DFT results

[r²SCAN+rVV10 with PBEsol's Born charges and ε∞] yttrium- and chlorine-doped TiO2 anatase (2 Y in place of titanium and 2 Cl in place of oxygen in 8 formula units), most stable configuration found, cell and ions fully relaxed, P-1 symmetry, ideal anatase axes (a ≤ b), single-domain response at fixed strain, T = 0 K (remark: this method missed its lab check; functionals give different forms of the anatase cell): minimum principal static relative permittivity = 15.1, intermediate principal value of the static permittivity tensor = 26.5, highest principal value of the static permittivity tensor = 53.9
[r²SCAN+rVV10 with PBEsol's Born charges and ε∞] B1 MgO with 2 substitutional Ba on the Mg sublattice per 16-formula-unit supercell, one quasi-random cell, stress-free, space group Fmm2, pseudocubic axes a ≤ b ≤ c, single domain at 0 K and fixed strain (remark: this method missed its lab check; the rock-salt cell is partly reconstructed; r2SCAN+rVV10 misses the rise in permittivity seen in real (Be,Mg)O films): minimum principal static relative permittivity = 9.94, intermediate principal value of the static permittivity tensor = 11.3, highest principal value of the static permittivity tensor = 13.5
[DFT-PBEsol] perovskite CaTiO3, (001) film at 0% biaxial strain, space group Pnma, pseudocubic axes a ≤ b, single domain at 0 K and fixed strain (remark: the same calculation in r2SCAN+rVV10 missed its lab check; a very soft mode makes the permittivity uncertain normal to the film; functionals disagree over twofold along one direction; r2SCAN+rVV10 overestimates undoped CaTiO3's permittivity): minimum principal static relative permittivity = 640, intermediate principal value of the static permittivity tensor = 1060, highest principal value of the static permittivity tensor = 1600
[DFT (LDA)] TiO2 (rutile), (111) film strained 25% of the way to the lattice of RhO2, space group Cmmm, the ideal rutile cell's axes a ≤ b, single domain at 0 K and fixed strain (remark: the same calculation in r2SCAN+rVV10 missed its lab check; undoped rutile TiO2 comes out much too soft): minimum principal static relative permittivity = 139, intermediate principal value of the static permittivity tensor = 268, highest principal value of the static permittivity tensor = 334
[DFT (LDA)] perovskite CaTiO3 with 1 Si for Ti in 8 formula units, stress-free, space group P-1, pseudocubic axes a ≤ b ≤ c, single domain at 0 K and fixed strain (remark: the same calculation in r2SCAN+rVV10 missed its lab check; functionals disagree over twofold along one direction; r2SCAN+rVV10 overestimates undoped CaTiO3's permittivity): minimum principal static relative permittivity = 99.0, intermediate principal value of the static permittivity tensor = 111, highest principal value of the static permittivity tensor = 118
[DFT (LDA)] Ba-alloyed SrTiO3 perovskite with 3 Ba on the Sr sublattice per 4 formula units, lowest arrangement found, (111) film at +2% biaxial strain, space group Pm, pseudocubic axes a ≤ b ≤ c, single domain at 0 K and fixed strain (remark: the same calculation in r2SCAN+rVV10 missed its lab check; for one orientation of the dopants; the cell is polar, so this may be a frozen ferroelectric's response; omits the quantum motion that keeps real SrTiO3 non-polar): minimum principal static relative permittivity = 38.4, intermediate principal value of the static permittivity tensor = 62.0, highest principal value of the static permittivity tensor = 92.1
[r²SCAN+rVV10 with PBEsol's Born charges and ε∞] Ca-alloyed SrTiO3 perovskite with 4 Ca on the Sr sublattice per 8 formula units, one quasi-random cell, (001) film at +1% biaxial strain, space group Pm, pseudocubic axes a ≤ b, single domain at 0 K and fixed strain (remark: this method missed its lab check; the perovskite cell's tilts and polarity may come from its cation order; for one orientation of the dopants; the cell is polar, so this may be a frozen ferroelectric's response; omits the quantum motion that keeps real SrTiO3 non-polar): minimum principal static relative permittivity = 35.1, intermediate principal value of the static permittivity tensor = 96.6, highest principal value of the static permittivity tensor = 199
[DFT (LDA)] Ba-alloyed SrTiO3 perovskite with 1 Ba on the Sr sublattice per 4 formula units, (001) film at +1% biaxial strain, space group Pm, pseudocubic axes a ≤ b, single domain at 0 K and fixed strain (remark: the same calculation in r2SCAN+rVV10 missed its lab check; for one orientation of the dopants; the cell is polar, so this may be a frozen ferroelectric's response; omits the quantum motion that keeps real SrTiO3 non-polar): minimum principal static relative permittivity = 76.6, intermediate principal value of the static permittivity tensor = 152, highest principal value of the static permittivity tensor = 176
[DFT-PBEsol] BaTiO3 in its perovskite form, (111) film at +2% biaxial strain, space group Cm, pseudocubic axes a ≤ b ≤ c, single domain at 0 K and fixed strain (remark: the same calculation in r2SCAN+rVV10 missed its lab check; the cell is polar, so this may be a frozen ferroelectric's response): minimum principal static relative permittivity = 23.9, intermediate principal value of the static permittivity tensor = 41.4, highest principal value of the static permittivity tensor = 47.2
[r²SCAN+rVV10 with PBEsol's Born charges and ε∞] rutile TiO2 with 2 Ti replaced by Ga and 2 by Ta in a supercell of 8 formula units, clamped single-domain crystal at 0 K, lowest-energy atomic arrangement found, optimized at zero stress, space group Cm, referred to ideal rutile axes a ≤ b (remark: this method missed its lab check; a very soft mode makes the permittivity uncertain along one axis; functionals disagree on whether it's polar; the cell is polar, so this may be a frozen ferroelectric's response; undoped rutile TiO2 comes out much too soft): minimum principal static relative permittivity = 63.8, intermediate principal value of the static permittivity tensor = 68.0, highest principal value of the static permittivity tensor = 268
[DFT-PBEsol] SrSnO3 in its perovskite form, biaxially strained (110) film, ε = +2%, Pnma structure, a_pc ≤ b_pc, single domain, clamped (constant strain), T = 0 K (remark: not checked against measurements): minimum principal static relative permittivity = 16.5, intermediate principal value of the static permittivity tensor = 17.3, highest principal value of the static permittivity tensor = 20.9
[DFT-PBEsol] TiO2 (rutile), (111) film clamped to the lattice of SnO2, space group Cc, the ideal rutile cell's axes a ≤ b, single domain at 0 K and fixed strain (remark: the same calculation in r2SCAN+rVV10 missed its lab check; the cell is polar, so this may be a frozen ferroelectric's response; undoped rutile TiO2 comes out much too soft): minimum principal static relative permittivity = 32.5, intermediate principal value of the static permittivity tensor = 84.3, highest principal value of the static permittivity tensor = 151
[DFT (LDA)] TiO2:Al,H (rutile, 1 Al_Ti + 1 H_i in 8 f.u.), most stable of the configurations considered, sp. gr. P1, a ≤ b (ideal rutile axes), single domain at 0 K, cell fixed at its stress-free shape and volume (remark: the same calculation in r2SCAN+rVV10 missed its lab check; undoped rutile TiO2 comes out much too soft): minimum principal static relative permittivity = 73.1, intermediate principal value of the static permittivity tensor = 122, highest principal value of the static permittivity tensor = 162
[r²SCAN+rVV10 with PBEsol's Born charges and ε∞] perovskite CaZrO3, (111) film at +2% biaxial strain, space group P21/c, pseudocubic axes a ≤ b ≤ c, single domain at 0 K and fixed strain (remark: not checked against measurements): minimum principal static relative permittivity = 30.4, intermediate principal value of the static permittivity tensor = 31.5, highest principal value of the static permittivity tensor = 65.2
[DFT-PBEsol] rutile TiO2 with 1 Al for Ti and 1 Ta for Ti in 8 formula units, lowest arrangement found, (110) film clamped to the lattice of RuO2, space group Cm, the ideal rutile cell's axes a ≤ b, single domain at 0 K and fixed strain (remark: the same calculation in r2SCAN+rVV10 missed its lab check; for one orientation of the dopants; the cell is polar, so this may be a frozen ferroelectric's response; undoped rutile TiO2 comes out much too soft): minimum principal static relative permittivity = 84.1, intermediate principal value of the static permittivity tensor = 94.8, highest principal value of the static permittivity tensor = 165
[DFT-PBEsol] rutile TiO2 codoped with 1 Gd_Ti and 1 F_O per 8 f.u., most stable of the configurations considered, sp. gr. P1, a ≤ b (ideal rutile axes), single domain at 0 K, cell fixed at its stress-free shape and volume (remark: the same calculation in r2SCAN+rVV10 missed its lab check; the cell is polar, so this may be a frozen ferroelectric's response; undoped rutile TiO2 comes out much too soft): minimum principal static relative permittivity = 16.8, intermediate principal value of the static permittivity tensor = 50.8, highest principal value of the static permittivity tensor = 59.0